Simulation summary

According to B3LYP, GaAl4AsSb4 [Imm2, no. 44] has a calculated band gap of 1.7 eV.

At the PBEsol+DMFT level, Mg3MoN4 [Pmn2_1, no. 31] (+1.5% isotropic strain within the (010) plane) shows a calculated band gap of 3.6 eV.

At the rev-vdW-DF2 level, SrMg2Ir4Si4 [I-42m, no. 121] (under an applied pressure of 5 GPa) shows a calculated band gap of 0.0 eV.

According to HSE06+D3, RuO4 [C2/c, no. 15] (under an applied pressure of 1.5 GPa) has a calculated band gap of 3.7 eV.

At the HSE06+D3 level, Kr [P6_3/mmc, no. 194] (uniaxial strain ε = +1% along [1-100]) shows a calculated band gap of 8.6 eV. In experiments on unstrained Kr (solid), the band gap is 11.6 eV (ionization to conduction band bottom).

At the hybrid DFT (HSE06) level, Cd2Mn2SSe3 [P1, no. 1] (uniaxial strain ε = +1.2% along [001]) shows a calculated band gap of 2.3 eV.

According to PBEsol+DMFT, Ru3Ni [Imm2, no. 44] has a calculated band gap of 0.0 eV.

According to DFT-PBEsol, Sc5SeO4 [R-3m, no. 166] has a calculated band gap of 0.0 eV.

At the hybrid DFT (HSE06) level, BeHg4Te5 [I-4] (+2.4% biaxial strain in the (001) plane) shows a calculated band gap of 0.5 eV.

According to HSE06+D3, TlGaSSe [P3m1, no. 156] (uniaxial strain ε = +1.5% along [1-100]) has a calculated band gap of 0.8 eV.

At the GW (G₀W₀@HSE06) level, Sn2SSe3 [Cm, no. 8] (at the lattice parameters of Ge2SSe3) shows a calculated band gap of 2.7 eV.

According to DFT (r2SCAN), Ni2PtCu4Al3 [P3m1, no. 156] (under an applied pressure of 8 GPa) has a calculated band gap of 0.0 eV.

At the hybrid DFT (HSE06) level, RuCo2PtRh2Al6 [Pmm2, no. 25] shows a calculated band gap of 0.0 eV.

At the r²SCAN0 level, LaAgSeTe [R-3m] shows a calculated band gap of 3.0 eV.

At the HSE06+D3 level, C6F2N4S2 [P21/c] (at 6 GPa) shows a calculated band gap of 1.4 eV.

According to HSE06+D3(BJ), C8H21NO4Se [P-1] (on the lattice of C8H21NO4S) has a calculated band gap of 5.9 eV.